DFT results

Crystal & Space group & System & Method & Remark & Result \\
\hline
monoclinic HfO2 & P21/c & Y on Hf's site & r²SCAN & - & number of unpaired electrons (q = +1) 0.0; number of unpaired electrons (q = 0) 1; number of unpaired electrons (q = -1) 0.0 \\
the gas-phase ion-pair formation e⁻ + AlCl3(AsH3) → AlCl2(AsH3)⁺ + Cl⁻ + e⁻ & - & - & ωB97M-V//ωB97X-D3(BJ) & not checked against measurements & thermodynamic threshold energy at 0 K 7.89 eV \\
the aqueous conversion of [B(C6H6O7)(OH)(H2O)] (tetrahedral, singlet, ligand bound by 1 alcohol O and 1 carboxyl O, protonated at carboxyl O ×2) to [B(C6H6O7)(OH)] (trigonal planar, singlet, ligand bound by 1 alcohol O and 1 carboxyl O, protonated at carboxyl O ×2) & - & balanced by liquid water; ligand, in any protonation state: citrate & ωB97M-V/SMD//B3LYP-D4 with 12 explicit outer waters and a learned potential's vibrations & not checked against measurements; unsure by about 10 kJ/mol & ΔG⦵ at 25 °C 5.0 kJ mol⁻¹ \\
germanium (Ge) & - & Al$_\text{i}$ center & DD-RSH-CAM & a lower state may be missing; this method missed its lab check & highest stable charge q 1 e; lowest stable charge state 0.00 e \\
initially unpassivated rhodium (100) surface with oxygen adsorbed to an areal density of 3.5 atoms/nm² & - & removal of one surface atom as Rh(g), 1.15 nm² cell & r2SCAN+rVV10 & not checked against measurements; an upper bound; its electronic state is in doubt & energy required for removal at the least strongly held site found, any ligands being taken from the surface 6.26 eV \\
dried amorphous SiO$_{2}$ with 1.4 × 10¹⁴ free OH/cm² and strained, exposed surface Si & - & reaction [C6H6N]* + Ru(tmm)(CO)3 → [C6H6N]Ru(tmm)(CO)2* + CO (Ru(tmm)(CO)3 = tricarbonyl(trimethylenemethane)ruthenium) at a full inhibitor layer of aniline (bound by aniline → C6H6N* + H*; 1.4 per nm²), less one molecule per cell,, 1.45 nm² cell & rev-vdW-DF2//r2SCAN+rVV10 & not checked against measurements; an unconfirmed saddle; one patch of a glass that a learned potential made; the slab has a lower form & saddle-point energy relative to the isolated reactants 1.51 eV; activation barrier from the adsorbed state 2.08 eV \\
gaseous N,N'-diisopropylacetamidine (HiPr-amd) & - & C atom (bonded to H, N and 2 C; C-N 1.46 Å, C-C 1.52 to 1.53 Å), isolated molecule & r2SCAN on r2SCAN+rVV10 geometries & - & ground-state Bader charge of C 0.44 e; Bader charge on core-ionised C, counting the hole's positive charge -0.71 e \\
a-Si$_{3}$N$_{4}$ surface bearing 4.3 NH$_{2}$ groups and 4.3 NH groups per nm² & - & MoOF4 adsorbed on a full inhibitor layer of acetic acid (bound by AcOH + NH2* → C2H3O2* + NH3; 4.3 per nm²), less one molecule per cell,, 1.16 nm² cell, gas at 10 Pa & transition-state theory on optB88-vdW//r2SCAN+rVV10 & not checked against measurements; one patch of a glass that a learned potential made; the slab has a lower form; with estimated vibrations & log10(θ) at adsorption-desorption equilibrium for the intact molecule, 400 °C, reactions ignored -3.7 \\
InGaZnO4 & P2/m & Hf on In's site next to interstitial O, with its cations ordered, in its lowest form at each charge & HSE & not checked against measurements & change in charged-state formation energy at E$_{F}$ = VBM, q = -1, hydrostatic ΔV/V = -1.5% 48 meV; change in charged-state formation energy at E$_{F}$ = VBM, q = -1, hydrostatic ΔV/V = +1.5% -49 meV; change in defect formation energy at -2% biaxial strain in the (001) plane for charge state -1, with the Fermi level at the VBM 335 meV; change in defect formation energy at +2% biaxial strain in the (001) plane for charge state -1, with the Fermi level at the VBM -346 meV; change in defect formation energy at -1% strain under uniaxial stress along [100], charge state -1, Fermi level at the VBM 19 meV; change in defect formation energy at +1% strain under uniaxial stress along [100], charge state -1, Fermi level at the VBM -16 meV \\
self-trapped-hole peroxide state (q = +2) in a-In-Ga-Zn-O with In:Ga:Zn = 1:1:2 & - & on atoms within a few Å of an O site at the top of the valence band, originally bonded to Zn at 1.88 Å, Zn at 1.90 Å, Zn at 1.91 Å & HSE & a learned potential made the glass; not checked against measurements, and a related check on crystals missed; a single hole may be bound too weakly; one site in one model; includes a lasting rearrangement of the glass & (+2/+1) level's depth below the conduction band minimum 1.76 eV; (+2/+1) level relative to the valence band maximum 0.71 eV \\
the intermediate in the aqueous cleavage of the Ge-H bond of GeH(GeH3)2-H (a cluster model of germanium) by OH⁻ & - & 1 further explicit water, etchant at 1 mol/L, direct path with no adduct; at this point: with the bond broken and a new group on the center & B3LYP-D4/C-PCM & - & length of the Ge–H bond to the leaving group 3.486 Å; d(Ge–O) of the new bond 1.824 Å; angle θ between the newly formed bond and the bond to the leaving group (LG) 42 degrees \\
hexagonal boron nitride & - & Co$_\text{B}$ center & DD-RSH-CAM & - & d$_{NN}$(Co–N) at q = -2 1.92 Å; displacement of Co from the lattice site in charge state -2 1.10 Å \\
AlN(0001) with θ(NH$_{2}$) = 0.75 and θ(NH$_{3}$) = 0.25 per top-layer Al atom & - & (cyclopentadienyl)tris(dimethylamido)hafnium adsorbed, 1.00 nm² cell & transition-state theory on optB88-vdW//r2SCAN+rVV10 & not checked against measurements; the polar slab has an unscreened field & Arrhenius parameter E$_{a}$ of molecular desorption at 250 °C 0.89 eV; log10 k$_{des}$ (k$_{des}$ in s⁻¹) for desorption of the intact molecule at 150 °C 8.6; log10 k$_{des}$ (k$_{des}$ in s⁻¹) for desorption of the intact molecule at 250 °C 10.6; log10 k$_{des}$ (k$_{des}$ in s⁻¹) for desorption of the intact molecule at 350 °C 12.0; log10 k$_{des}$ (k$_{des}$ in s⁻¹) for desorption of the intact molecule at 450 °C 12.9 \\
aqueous-phase Ge–Si bond scission in the SiGe model cluster Ge(SiH$_{3}$)(OH)$_{2}$-SiH$_{3}$ by H2O with the assistance of ethylenediamine (EDA) & - & 3 further explicit waters, etchant at 1 mol/L, associative path & ωB97M-V/SMD//B3LYP-D4 & this method missed its lab check & electronic energy of the reactant complex relative to the isolated reactants -52.9 kJ mol⁻¹; electronic energy ΔE of transition state 1 (hydrogen transfer and Ge–O bond formation) referenced to the free reactants -19.3 kJ mol⁻¹; electronic energy change from the separated reactants to the first intermediate (adduct) -28.7 kJ mol⁻¹; electronic energy of the second transition state (Ge–Si bond breaking) with respect to the isolated reactants 35.0 kJ mol⁻¹; electronic energy ΔE of intermediate 2 (after bond scission, with a new group bound to the centre) referenced to the free reactants 19.5 kJ mol⁻¹; electronic energy change from the separated reactants to transition state 3 (hydrogen transfer) 36.9 kJ mol⁻¹ \\
CH$_{3}$C(C)O(ads) → CH$_{2}$C(C)O(ads) + H(ads) on the Ru(10-15) surface & - & - & r2SCAN+rVV10//rev-vdW-DF2 & the same calculation in rev-vdW-DF2 missed its lab check & forward barrier E$_{a}$,fwd, referenced to the adsorbed reactant 0.34 eV \\
Ga-Zn-O in the amorphous phase (Ga:Zn at. ratio 5:1) & - & Ga atom (bonded to 4 O; 3.91 Å from the defect) at interstitial H (charge +1; as a hydroxyl; nearest metals Ga at 2.4 Å, Ga at 2.6 Å, Ga at 2.6 Å, Ga at 2.8 Å and Ga at 3.4 Å) & r²SCAN & such values missed their lab check; a learned potential made the glass; includes a lasting rearrangement of the glass; the sign means little, as η is near 1 & quadrupole interaction constant C_Q of the ⁷¹Ga nucleus -14.7 MHz; electric field gradient asymmetry parameter 0.93 \\